DFT results

amorphous In-Zn oxide (In:Zn = 5:1), O atom (bonded to 4 In; to 3 In without the defect; 3.18 Å from the defect) at an O vacancy (charge +2; the missing O was bonded to 3 In; nearest metals In at 1.9 Å, In at 2.1 Å, In at 3.0 Å, In at 3.6 Å and In at 3.7 Å); DFT-r2SCAN (remark: not checked against measurements; a learned potential made the glass; includes a lasting rearrangement of the glass; without the cell's charged background, about 0.2 eV higher per unit of positive charge; with the core hole its sign may differ); initial-state contribution to the O 1s binding energy shift from the average over O atoms in the defect-free film: 0.07 eV; O 1s binding energy shift in the initial-state approximation, relative to the same atom without the defect: 0.12 eV
amorphous InGaZnO_x (In/Ga/Zn molar ratio 2/3/1), O atom (bonded to 3 In and 1 Zn; 2.97 Å from the defect) at an O vacancy (charge 0; the missing O was bonded to 1 In and 2 Ga; nearest metals Ga at 1.7 Å, Ga at 1.8 Å, In at 2.6 Å, In at 3.2 Å and Zn at 3.5 Å); DFT-r2SCAN (remark: not checked against measurements; a learned potential made the glass; with the core hole its sign may differ); initial-state contribution to the O 1s binding energy shift from the average over O atoms in the defect-free film: 0.03 eV; O 1s binding energy shift in the initial-state approximation, relative to the same atom without the defect: 0.17 eV
amorphous InGaZnO_x (In/Ga/Zn molar ratio 3/2/1), O atom (of a hydroxyl; neighbours Zn at 2.00 Å (which has 4 O), In at 2.26 Å (5 O), In at 2.34 Å (6 O); H at 0.980 Å; 0.98 Å from the defect) at interstitial H (charge -1; as a hydroxyl; nearest metals In at 2.4 Å, Zn at 2.4 Å, In at 2.5 Å, Ga at 2.6 Å and In at 3.1 Å); DFT-r2SCAN (remark: not checked against measurements; a learned potential made the glass; metals trap two of the electrons, and in HSE06 such forms are almost never as stable as charge +1; without the cell's charged background, about 0.2 eV higher per unit of positive charge; with the core hole its sign may differ); initial-state contribution to the O 1s binding energy shift from the average over O atoms in the defect-free film: 0.63 eV; O 1s binding energy shift in the initial-state approximation, relative to the same atom without the defect: 1.43 eV
amorphous In2O3, O atom (bonded to 4 In; 2.60 Å from the defect) at an O vacancy with one H 3.8 Å away (charge -1; as H on metal; the missing O was bonded to 3 In; the metals nearest to the vacant site are In at 1.8 Å, In at 1.9 Å, In at 2.2 Å, In at 3.5 Å and In at 3.5 Å); DFT-r2SCAN (remark: not checked against measurements; a learned potential made the glass; it may ionize in a larger cell; metals trap two of the electrons, and in HSE06 such forms are almost never as stable as charge +1; without the cell's charged background, about 0.2 eV higher per unit of positive charge; with the core hole its sign may differ); initial-state contribution to the O 1s binding energy shift from the average over O atoms in the defect-free film: 0.00 eV; O 1s binding energy shift in the initial-state approximation, relative to the same atom without the defect: -0.05 eV
amorphous In-Ga-Zn oxide (In:Ga:Zn = 1:2:1), O atom (bonded to 1 In and 2 Ga; 2.07 Å from the defect) at an O vacancy (charge +2; the missing O was bonded to 1 In and 3 Ga; nearest metals In at 2.0 Å, Ga at 2.3 Å, Ga at 2.3 Å, Ga at 2.6 Å and Ga at 3.4 Å); DFT-r2SCAN (remark: not checked against measurements; a learned potential made the glass; includes a lasting rearrangement of the glass; without the cell's charged background, about 0.2 eV higher per unit of positive charge; with the core hole its sign may differ); initial-state contribution to the O 1s binding energy shift from the average over O atoms in the defect-free film: 0.30 eV; O 1s binding energy shift in the initial-state approximation, relative to the same atom without the defect: 0.55 eV
amorphous InGaZnO_x (In/Ga/Zn molar ratio 1/3/2), O atom (bonded to 2 Ga and 1 Zn; 3.21 Å from the defect) at interstitial H (charge -1; as H on metal; nearest metals Ga at 1.8 Å, Zn at 1.8 Å, Zn at 2.8 Å, In at 2.9 Å and Ga at 3.1 Å); DFT-r2SCAN (remark: not checked against measurements; a learned potential made the glass; usually not the lowest form at this charge; without the cell's charged background, about 0.2 eV higher per unit of positive charge; with the core hole its sign may differ); initial-state contribution to the O 1s binding energy shift from the average over O atoms in the defect-free film: 0.29 eV; O 1s binding energy shift in the initial-state approximation, relative to the same atom without the defect: 0.01 eV
amorphous In-Ga-Zn oxide (In:Ga:Zn = 5:1:6), O atom (bonded to 1 Ga and 2 Zn; 3.63 Å from the defect) at interstitial H (charge -1; as a hydroxyl; nearest metals Zn at 2.4 Å, Zn at 2.4 Å, In at 2.6 Å, In at 2.7 Å and Ga at 3.1 Å); DFT-r2SCAN (remark: not checked against measurements; a learned potential made the glass; it may ionize in a larger cell; metals trap two of the electrons, and in HSE06 such forms are almost never as stable as charge +1; without the cell's charged background, about 0.2 eV higher per unit of positive charge; with the core hole its sign may differ); initial-state contribution to the O 1s binding energy shift from the average over O atoms in the defect-free film: -0.28 eV; O 1s binding energy shift in the initial-state approximation, relative to the same atom without the defect: 0.01 eV
amorphous InGaZnO_x (In/Ga/Zn molar ratio 1/4/1), O atom (bonded to 3 Ga; 3.02 Å from the defect) at an O vacancy holding two H (charge 0; as two H on metals; the missing O was bonded to 1 In, 1 Ga and 1 Zn; nearest metals Zn at 2.1 Å, Ga at 2.2 Å, In at 2.6 Å, Ga at 2.8 Å and Zn at 3.1 Å); DFT-r2SCAN (remark: not checked against measurements; a learned potential made the glass; with the core hole its sign may differ); initial-state contribution to the O 1s binding energy shift from the average over O atoms in the defect-free film: 0.04 eV; O 1s binding energy shift in the initial-state approximation, relative to the same atom without the defect: 0.17 eV
amorphous InGaZnO_x (In/Ga/Zn molar ratio 2/1/3), O atom (bonded to 2 In, 1 Ga and 1 Zn; 2.82 Å from the defect) at an O vacancy (charge 0; the missing O was bonded to 2 In and 1 Zn; nearest metals In at 1.7 Å, In at 2.2 Å, Zn at 2.4 Å, In at 3.0 Å and In at 3.1 Å); DFT-r2SCAN (remark: not checked against measurements; a learned potential made the glass; with the core hole its sign may differ); initial-state contribution to the O 1s binding energy shift from the average over O atoms in the defect-free film: 0.07 eV; O 1s binding energy shift in the initial-state approximation, relative to the same atom without the defect: 0.26 eV
amorphous In-Zn oxide (In:Zn = 1:2), O atom (bonded to 2 In and 2 Zn; 3.41 Å from the defect) at interstitial H (charge +1; as a hydroxyl; nearest metals Zn at 2.5 Å, Zn at 2.5 Å, Zn at 2.7 Å, Zn at 2.7 Å and In at 2.8 Å); DFT-r2SCAN (remark: not checked against measurements; a learned potential made the glass; without the cell's charged background, about 0.2 eV higher per unit of positive charge; with the core hole its sign may differ); initial-state contribution to the O 1s binding energy shift from the average over O atoms in the defect-free film: -0.01 eV; O 1s binding energy shift in the initial-state approximation, relative to the same atom without the defect: 0.01 eV
amorphous InGaO_x (In/Ga = 1/2), O atom (neighbours Ga at 1.84 Å (which has 4 O), Ga at 1.87 Å (5 O), Ga at 1.89 Å (6 O)), quenched structure 6, no defects; DFT-r2SCAN (remark: not checked against measurements; a learned potential made the glass); initial-state contribution to the O 1s binding energy shift from the average over O atoms in the defect-free film: -0.58 eV
amorphous In-Ga oxide (In:Ga = 1:1), O atom (bonded to 1 In and 2 Ga; 3.62 Å from the defect) at interstitial H (charge +1; as a hydroxyl; nearest metals In at 2.4 Å, Ga at 2.4 Å, Ga at 2.5 Å, In at 2.6 Å and In at 3.8 Å); DFT-r2SCAN (remark: not checked against measurements; a learned potential made the glass; without the cell's charged background, about 0.2 eV higher per unit of positive charge; with the core hole its sign may differ); initial-state contribution to the O 1s binding energy shift from the average over O atoms in the defect-free film: 0.00 eV; O 1s binding energy shift in the initial-state approximation, relative to the same atom without the defect: -0.01 eV
amorphous In-Ga-Zn oxide (In:Ga:Zn = 10:1:1), O atom (bonded to 4 In; 3.01 Å from the defect) at interstitial H (charge -1; as a hydroxyl; nearest metals In at 2.5 Å, In at 2.7 Å, In at 2.8 Å, Ga at 2.8 Å and Ga at 2.9 Å); DFT-r2SCAN (remark: not checked against measurements; a learned potential made the glass; it may ionize in a larger cell; metals trap two of the electrons, and in HSE06 such forms are almost never as stable as charge +1; without the cell's charged background, about 0.2 eV higher per unit of positive charge; with the core hole its sign may differ); initial-state contribution to the O 1s binding energy shift from the average over O atoms in the defect-free film: 0.07 eV; O 1s binding energy shift in the initial-state approximation, relative to the same atom without the defect: -0.20 eV
amorphous GaZnO_x (Ga/Zn = 5/1), O atom (bonded to 2 Ga and 1 Zn; 3.39 Å from the defect) at an O vacancy holding one H (charge +1; as H on metal; the missing O was bonded to 3 Ga and 1 Zn; nearest metals Ga at 1.7 Å, Ga at 2.1 Å, Ga at 2.3 Å, Zn at 2.8 Å and Ga at 3.5 Å); DFT-r2SCAN (remark: not checked against measurements; a learned potential made the glass; without the cell's charged background, about 0.2 eV higher per unit of positive charge; with the core hole its sign may differ); initial-state contribution to the O 1s binding energy shift from the average over O atoms in the defect-free film: 0.22 eV; O 1s binding energy shift in the initial-state approximation, relative to the same atom without the defect: 0.32 eV
amorphous GaZnO_x (Ga/Zn = 1/1), O atom (bonded to 1 Ga and 3 Zn; 3.01 Å from the defect) at an O vacancy (charge +2; the missing O was bonded to 2 Ga and 2 Zn; nearest metals Ga at 1.8 Å, Ga at 2.0 Å, Zn at 2.1 Å, Zn at 2.6 Å and Zn at 3.4 Å); DFT-r2SCAN (remark: not checked against measurements; a learned potential made the glass; without the cell's charged background, about 0.2 eV higher per unit of positive charge; with the core hole its sign may differ); initial-state contribution to the O 1s binding energy shift from the average over O atoms in the defect-free film: 0.13 eV; O 1s binding energy shift in the initial-state approximation, relative to the same atom without the defect: 0.20 eV
amorphous InGaZnO_x (In/Ga/Zn molar ratio 5/1/3), O atom (bonded to 2 In and 2 Zn; 3.63 Å from the defect) at an O vacancy holding one H (charge -1; as H on metal; the missing O was bonded to 1 In, 1 Ga and 1 Zn; nearest metals Zn at 1.5 Å, In at 2.1 Å, Ga at 2.5 Å, Zn at 3.3 Å and Zn at 3.4 Å); DFT-r2SCAN (remark: not checked against measurements; a learned potential made the glass; it may ionize in a larger cell; metals trap two of the electrons, and in HSE06 such forms are almost never as stable as charge +1; without the cell's charged background, about 0.2 eV higher per unit of positive charge; with the core hole its sign may differ); initial-state contribution to the O 1s binding energy shift from the average over O atoms in the defect-free film: -0.58 eV; O 1s binding energy shift in the initial-state approximation, relative to the same atom without the defect: -0.27 eV
amorphous InGaZnO_x (In/Ga/Zn molar ratio 1/1/4), O atom (bonded to 1 In and 3 Zn; 3.05 Å from the defect) at an O vacancy holding two H (charge +2; as one H on metal and a hydroxyl; the missing O was bonded to 1 In, 1 Ga and 2 Zn; nearest metals Ga at 1.9 Å, Zn at 2.0 Å, In at 2.6 Å, Ga at 3.3 Å and Zn at 3.5 Å); DFT-r2SCAN (remark: not checked against measurements; a learned potential made the glass; the structure isn't a minimum in HSE06; without the cell's charged background, about 0.2 eV higher per unit of positive charge; with the core hole its sign may differ); initial-state contribution to the O 1s binding energy shift from the average over O atoms in the defect-free film: 0.50 eV; O 1s binding energy shift in the initial-state approximation, relative to the same atom without the defect: 0.93 eV
amorphous In-Zn oxide (In:Zn = 1:1), O atom (bonded to 4 In; 2.97 Å from the defect) at interstitial H (charge -1; as a hydroxyl; nearest metals Zn at 2.3 Å, Zn at 2.5 Å, In at 2.8 Å, Zn at 3.3 Å and In at 3.3 Å); DFT-r2SCAN (remark: not checked against measurements; a learned potential made the glass; it may ionize in a larger cell; metals trap two of the electrons, and in HSE06 such forms are almost never as stable as charge +1; without the cell's charged background, about 0.2 eV higher per unit of positive charge; with the core hole its sign may differ); initial-state contribution to the O 1s binding energy shift from the average over O atoms in the defect-free film: -0.19 eV; O 1s binding energy shift in the initial-state approximation, relative to the same atom without the defect: -0.18 eV
amorphous In-Ga-Zn oxide (In:Ga:Zn = 1:3:6), O atom (bonded to 1 Ga and 3 Zn; 3.42 Å from the defect) at interstitial H (charge +1; as a hydroxyl; nearest metals Zn at 2.4 Å, Zn at 2.4 Å, Zn at 2.5 Å, Ga at 2.6 Å and Zn at 2.6 Å); DFT-r2SCAN (remark: not checked against measurements; a learned potential made the glass; without the cell's charged background, about 0.2 eV higher per unit of positive charge; with the core hole its sign may differ); initial-state contribution to the O 1s binding energy shift from the average over O atoms in the defect-free film: 0.30 eV; O 1s binding energy shift in the initial-state approximation, relative to the same atom without the defect: -0.15 eV
amorphous InGaZnO_x (In/Ga/Zn molar ratio 2/1/1), O atom (bonded to 1 In, 2 Ga and 1 Zn; 2.12 Å from the defect) at interstitial H (charge +1; as a hydroxyl; nearest metals In at 2.5 Å, In at 2.5 Å, Ga at 2.5 Å, Ga at 2.5 Å and In at 2.9 Å); DFT-r2SCAN (remark: not checked against measurements; a learned potential made the glass; without the cell's charged background, about 0.2 eV higher per unit of positive charge; with the core hole its sign may differ); initial-state contribution to the O 1s binding energy shift from the average over O atoms in the defect-free film: 0.75 eV; O 1s binding energy shift in the initial-state approximation, relative to the same atom without the defect: 0.14 eV
amorphous In-Ga oxide (In:Ga = 2:1), O atom (bonded to 2 In and 1 Ga; 2.92 Å from the defect) at an O vacancy holding one H (charge +1; as H on metal; the missing O was bonded to 2 In and 2 Ga; nearest metals Ga at 1.8 Å, Ga at 2.6 Å, In at 2.7 Å, Ga at 3.5 Å and Ga at 3.5 Å); DFT-r2SCAN (remark: not checked against measurements; a learned potential made the glass; includes a lasting rearrangement of the glass; without the cell's charged background, about 0.2 eV higher per unit of positive charge; with the core hole its sign may differ); initial-state contribution to the O 1s binding energy shift from the average over O atoms in the defect-free film: -0.29 eV; O 1s binding energy shift in the initial-state approximation, relative to the same atom without the defect: -0.03 eV
amorphous GaZnO_x (Ga/Zn = 1/2), O vacancy (charge +2); DFT-r2SCAN (remark: not checked against measurements; a learned potential made the glass; without the cell's charged background, about 0.2 eV higher per unit of positive charge; with the core hole its sign may differ; most sites include a lasting rearrangement of the glass); average over 31 defect sites of the mean initial-state O 1s core-level binding-energy shift of O atoms within 4 Å of the defect, relative to the same atoms without the defect: 0.15 eV; defect-induced change in the average initial-state 1s binding energy of the same oxygen atoms within 4 Å of the defect (minimum across 31 sites): -0.22 eV; initial-state O 1s binding energy shift (averaged over O atoms within 4 Å of the defect, relative to the same atoms in the defect-free structure, maximum of 31 sites): 0.52 eV
amorphous GaZnO_x (Ga/Zn = 2/1), O atom (bonded to 2 Ga and 1 Zn; 2.90 Å from the defect) at an O vacancy holding two H (charge +2; as one H on metal and a hydroxyl; the missing O was bonded to 2 Ga and 1 Zn; nearest metals Ga at 1.7 Å, Zn at 2.0 Å, Ga at 2.5 Å, Zn at 2.9 Å and Ga at 3.1 Å); DFT-r2SCAN (remark: not checked against measurements; a learned potential made the glass; includes a lasting rearrangement of the glass; without the cell's charged background, about 0.2 eV higher per unit of positive charge; with the core hole its sign may differ); initial-state contribution to the O 1s binding energy shift from the average over O atoms in the defect-free film: -0.02 eV; O 1s binding energy shift in the initial-state approximation, relative to the same atom without the defect: -0.05 eV
amorphous In-Ga-Zn oxide (In:Ga:Zn = 3:1:1), O atom (bonded to 3 In and 1 Zn; 3.93 Å from the defect) at interstitial H (charge +1; as a hydroxyl; nearest metals In at 2.6 Å, Ga at 2.7 Å, In at 2.7 Å, In at 2.8 Å and In at 2.8 Å); DFT-r2SCAN (remark: not checked against measurements; a learned potential made the glass; without the cell's charged background, about 0.2 eV higher per unit of positive charge; with the core hole its sign may differ); initial-state contribution to the O 1s binding energy shift from the average over O atoms in the defect-free film: 0.08 eV; O 1s binding energy shift in the initial-state approximation, relative to the same atom without the defect: 0.00 eV
amorphous InGaO_x (In/Ga = 1/5), O atom (bonded to 3 Ga; 3.70 Å from the defect) at interstitial H (charge +1; as a hydroxyl; nearest metals Ga at 2.3 Å, Ga at 2.5 Å, Ga at 2.6 Å, Ga at 3.0 Å and Ga at 3.2 Å); DFT-r2SCAN (remark: not checked against measurements; a learned potential made the glass; without the cell's charged background, about 0.2 eV higher per unit of positive charge; with the core hole its sign may differ); initial-state contribution to the O 1s binding energy shift from the average over O atoms in the defect-free film: -0.69 eV; O 1s binding energy shift in the initial-state approximation, relative to the same atom without the defect: 0.05 eV
amorphous InGaZnO4 quenched at 3 K/ps, O atom (bonded to 2 In and 1 Ga; 3.13 Å from the defect) at interstitial H (charge +1; as a hydroxyl; nearest metals In at 2.6 Å, In at 2.6 Å, In at 2.6 Å, Zn at 2.7 Å and Zn at 3.0 Å); DFT-r2SCAN (remark: not checked against measurements; a learned potential made the glass; without the cell's charged background, about 0.2 eV higher per unit of positive charge; with the core hole its sign may differ); initial-state contribution to the O 1s binding energy shift from the average over O atoms in the defect-free film: 0.01 eV; O 1s binding energy shift in the initial-state approximation, relative to the same atom without the defect: 0.24 eV
amorphous GaZnO_x (Ga/Zn = 1/5), O atom (bonded to 1 Ga and 3 Zn; 3.57 Å from the defect) at interstitial H (charge +1; as a hydroxyl; nearest metals Zn at 2.6 Å, Zn at 2.6 Å, Zn at 2.7 Å, Zn at 3.1 Å and Ga at 3.4 Å); DFT-r2SCAN (remark: not checked against measurements; a learned potential made the glass; includes a lasting rearrangement of the glass; without the cell's charged background, about 0.2 eV higher per unit of positive charge; with the core hole its sign may differ); initial-state contribution to the O 1s binding energy shift from the average over O atoms in the defect-free film: 0.69 eV; O 1s binding energy shift in the initial-state approximation, relative to the same atom without the defect: 0.30 eV
amorphous Ga2O3, O atom (bonded to 4 Ga; 3.70 Å from the defect) at an O vacancy (charge +2; the missing O was bonded to 3 Ga; nearest metals Ga at 1.9 Å, Ga at 2.4 Å, Ga at 2.7 Å, Ga at 3.0 Å and Ga at 3.2 Å); DFT-r2SCAN (remark: not checked against measurements; a learned potential made the glass; without the cell's charged background, about 0.2 eV higher per unit of positive charge; with the core hole its sign may differ); initial-state contribution to the O 1s binding energy shift from the average over O atoms in the defect-free film: 0.13 eV; O 1s binding energy shift in the initial-state approximation, relative to the same atom without the defect: 0.09 eV